First-principles data

Calculations on an In atom (bonded to 5 O at 2.14 to 2.16 Å) in non-crystalline In–Ga–Zn oxide with [In]:[Ga]:[Zn] = 5:1:3 (pristine, quenched model 5) with r²SCAN (remark: such values missed their lab check, which had only other elements; a learned potential made the glass) yield a ¹¹⁵In quadrupole coupling C_Q (eQV_zz/h) of 256 MHz and a η_Q of 0.12.

Calculations on a Ta atom (in C8H24N4Ta; bonded to 4 N, and to 2 O of the surface) of the adsorbed product of the step O-H* + Ta(NMe2)5 → O-Ta(NMe2)4* + HNMe2 on hydroxylated monoclinic HfO2(-111) surface (2.3 terminal OH/nm², 2.3 bridging OH/nm²) (θ = 0.76 nm⁻²) with r2SCAN on r2SCAN+rVV10 geometries (remark: the product may have lower forms) yield a ground-state Bader charge of Ta of 2.71 e, a Bader charge of Ta with the core hole (hole charge included) of 2.45 e and a core-hole-induced increase in the adsorbate's Bader electron count (overestimates CT) of 0.33.

With HSE, we obtain for Ni at the Hf position in zircon-type hafnium silicate (total spin moment of 3 μB in the +1 charge state and 2 μB in the 0 charge state) (remark: such energies were too low in their lab check) a vertical transition energy for radiative electron capture, initial charge state +1 of 5.34 eV, a vertical defect-to-conduction-band transition energy, initial charge 0 of 7.17 eV, a vertical emission energy for radiative capture of a hole by the defect in charge state 0 of 0.07 eV and a vertical excitation energy from the VBM to the defect level, initial charge state +1 of 1.90 eV.

Calculations on an In atom (bonded to 6 O; 3.03 Å from the defect) at interstitial H (charge -1; as a hydroxyl; nearest metals Zn at 2.6 Å, In at 2.6 Å, In at 2.9 Å, In at 2.9 Å and In at 3.0 Å) in non-crystalline In–Ga–Zn oxide with [In]:[Ga]:[Zn] = 2:1:2 with r²SCAN (remark: such values missed their lab check, which had only other elements; a learned potential made the glass; it may ionize in a larger cell; metals trap two of the electrons, and in HSE06 such forms are almost never as stable as charge +1) yield a ¹¹⁵In quadrupole coupling C_Q (eQV_zz/h) of 206 MHz and a η_Q of 0.63.

With r²SCAN, we obtain for a substitutional gold impurity at the Σ5 (310)[001] symmetric tilt grain boundary in face-centered cubic copper (Au boundary coverage Γ = 1/(0.20 nm²), extension normal to the boundary at 0 K with the in-plane lattice clamped, bicrystal with 40 sites, least width 3.6 Å and 12 Å between adjacent boundaries) a mean lateral stress σ_lat at the normal-stress peak, tension positive of 12.1 GPa and a boundary shear stress at the highest normal stress of 0.0 GPa.

Calculations on an O atom (neighbours Ga at 1.77 Å (which has 4 O), Zn at 1.94 Å (4 O), Zn at 1.96 Å (3 O)) in reduced-density amorphous InGaZnO4 (ρ = 4.75 g cm⁻³) (sample 7, generated by quenching, no defect introduced, smeared by 1 eV, energy axis anchored to the peak position measured for ZnO) with r2SCAN with half a core hole (remark: not checked against measurements; a learned potential made the glass) yield an absolute height of the 1st of 3 peaks in the oxygen K-edge absorption spectrum of 0.85 Mb, an absolute height of the 2nd of 3 peaks in the oxygen K-edge absorption spectrum of 1.04 Mb and an O K-edge XAS peak height (absolute cross section, 3rd of 3 peaks) of 1.03 Mb.

With GGA-PBEsol, we obtain for the band of the O-H stretch of hydrogen-bonded OH bonded to Ga (one mode per cell) at the reacting site after the step O-H* + MoO2Cl2 → O-MoO2Cl* + HCl on GaAs(110), with one OH on each top Ga and one H on each top As (1.4 nm² cell) (remark: not checked against measurements; the product may have lower forms; rough, from few k-points) an IR band intensity per simulation cell (sum over both field directions parallel to the surface) of 1100 km/mol.

With r2SCAN+rVV10 with PBEsol's Born charges and ε∞, we obtain for SrO:Be (rock salt, 2 Be_Sr in 16 f.u.) (constant-strain, single-domain values at 0 K for one stress-free quasirandom P-1 structure, pseudocubic axes ordered a ≤ b ≤ c) (remark: this method missed its lab check) a minimum eigenvalue of the total (electronic + ionic) dielectric tensor of 13.4, an intermediate principal value of the static permittivity tensor of 13.9 and a maximum principal static relative permittivity of 14.9.